## AlInZnO₄ in Imma, orthorhombic
r2SCAN meta-GGA results
ΔEf: -2.25 eV atom⁻¹

## MnCo2Zn7O10 in P3m1
PBE+U results
ΔEf: -1.69 eV atom⁻¹

## Hf3Ge2 in P4/mbm
rSCAN results
remark: doubtful: it includes the strain energy of another functional's geometry
ΔEf: -0.77 eV atom⁻¹

## Ge₂Y₂Te₅ in P-3m1, trigonal
MACE-MPA-0 (machine-learned potential) results
remark: doubtful: it includes the strain energy of another functional's geometry
ΔEf: -0.79 eV atom⁻¹

## SnCo₂Au in P-6m2, hexagonal
SevenNet-l3i5 (machine-learned potential) results
ΔEf: 0.28 eV atom⁻¹

## Ba2SbVO6 in Pm
r2SCAN meta-GGA results
remark: doubtful: it includes the strain energy of another functional's geometry
ΔEf: -2.45 eV atom⁻¹

## HfZr₂TiSi₄ in Pmm2, orthorhombic
GGA-PBEsol results
ΔEf: -0.60 eV atom⁻¹

## CdCaF₄ in P4/nmm, tetragonal
PET-MAD-S 1.6+D3(BJ) (machine-learned potential) results
ΔEf: -3.13 eV atom⁻¹

## AlNb₄N₅ in R-3m, rhombohedral
MACE-MPA-0 (machine-learned potential) results
ΔEf: -0.96 eV atom⁻¹

## ScInCu₂O₄ in P-3m1, trigonal
MACE-MPA-0 (machine-learned potential) results
ΔEf: -1.89 eV atom⁻¹

## Bi₂SnTe₄ in I-4m2, tetragonal
GGA-PBE results
ΔEf: -0.14 eV atom⁻¹
expt.: Bi2SnTe4 (R-3m): formation enthalpy = -170.5 kJ/mol (298 K, EMF)

## cubic perovskite AgNiF₃ in Pm-3m, cubic
GGA-PBEsol results
remark: doubtful
ΔEf: -1.22 eV atom⁻¹

## V₂InTlO₆ in R-3, rhombohedral, R-3 configuration, 0% heteroatomic pairs
GGA-PBEsol results
ΔEf: -1.61 eV atom⁻¹

## Rh₃Ru₅ in Im-3m, cubic
SevenNet-l3i5 (machine-learned potential) results
ΔEf: 0.21 eV atom⁻¹

## BaSeO₄ in F-43m, cubic
GGA-PBEsol results
ΔEf: -1.55 eV atom⁻¹
expt.: BaSeO4 (Pnma): formation enthalpy = -1144 kJ/mol (single crystal, 298 K, solution calorimetry)

## ScBN₂ in R3m, rhombohedral
r2SCAN+SOC results
ΔEf: -0.79 eV atom⁻¹